Computed values

| Crystal | Space group | System | Theory | Remark | Result |
|---|---|---|---|---|---|
| otherwise unpassivated Si(001)-(2×1) | - | reaction SbH* → Sb* + H* (decomposition of an adsorbed fragment; the group's H moves to a surface Si atom that is two bonds from its site) bridging the two atoms of one dimer (Si and Si), 2.36 nm² surface cell | transition-state theory on HSE06-D3(BJ)//r²SCAN+rVV10 | r2SCAN+rVV10 missed its lab check on barriers | common logarithm of the reaction rate constant over the barrier (s⁻¹) at T = 400 °C 9.0; common logarithm of the reaction rate constant over the barrier (s⁻¹) at T = 600 °C 9.8; common logarithm of the reaction rate constant over the barrier (s⁻¹) at T = 800 °C 10.4; common logarithm of the reaction rate constant over the barrier (s⁻¹) at T = 1000 °C 10.8 |
| rutile (TiO2) | - | Fe substitutional on Ti, charge +2, spin 2, about Cs symmetry, nucleus: O with 3 Ti at 1.91 to 2.01 Å, 4.09 Å from the atom with the most spin, mean of 2 alike | r²SCAN on HSE06 geometries | - | net unpaired spin inside the atomic Voronoi polyhedron 0.026 electrons |
| α-cristobalite SiO2(101) with 4.9 single silanols per nm² | - | surface O atom (bonded to Si, and to Sb of the adsorbate; 0.1 Å below the adsorbate-free surface's top heavy atom) beside reacted Sb(NMe2)3 (turned into C6H19N3Sb (with H from the slab, on O)), coverage 0.61 per nm² | r²SCAN on r²SCAN+rVV10 geometries | other products may be lower; less sure, as electrons probably drifted into a level that the hole pulls down | Bader charge of O with the core hole (hole charge included) -0.88 e |
| Ru | P6_3/mmc, #194 | glide on (10-10) with slip vector 1/3[-12-10], in-plane biaxial strain of +2% (positive = tensile) | RPBE on r²SCAN geometries | not checked against measurements | unstable SFE with out-of-plane relaxation only 1180 mJ/m² |